Simulation summary

## C24H28LiN8S4Sm (space group I-4)
r2SCAN+rVV10 results
VB1–VB2 splitting: 0.06 eV

## Rb3Na2CuF9 (space group P-3m1)
r2SCAN meta-GGA results
partial DOS of Cu 3d states at E_F per eV and Cu atom: 1.79
partial DOS of F 2p states at E_F per eV and F atom: 1.01

## TmCo12B6 (space group R-3m)
r2SCAN meta-GGA results
occupation n_5d per Tm atom: 2.0
barycentre of the filled part of the Tm 5d band referenced to the Fermi energy: -3.09 eV
occupation n_3d per Co atom: 7.8
barycentre of the filled part of the Co 3d band referenced to the Fermi energy: -2.35 eV
occupation n_2p per B atom: 2.7
barycentre of the filled part of the B 2p band referenced to the Fermi energy: -4.47 eV

## C26H28CoN2O10 (space group P-1)
r2SCAN+rVV10 results
net magnetization: 0.04 μB/atom

## Rb2YPuSe4 (space group P2/m)
r2SCAN+rVV10 results
main component V_zz of the EFG tensor at Y: 1.66 ×10²¹ V/m²
η of the EFG at Y: 0.11

## AgCu(SeO4)2 (space group P-1)
r2SCAN meta-GGA results
single-crystal elastic constant C45: 0.2 GPa
single-crystal elastic constant C46: 7.0 GPa
single-crystal elastic constant C56: 2.1 GPa

## PdCuZn3 (space group Pnma)
r2SCAN meta-GGA results
mean Bader effective charge Q_B of Pd: -0.63 e
mean Bader effective charge Q_B of Cu: -0.12 e
mean Bader effective charge Q_B of Zn: 0.25 e

## Ta8Co (space group I4/mmm)
r2SCAN meta-GGA results
computed energy gap including spin-orbit interaction: 0.00 eV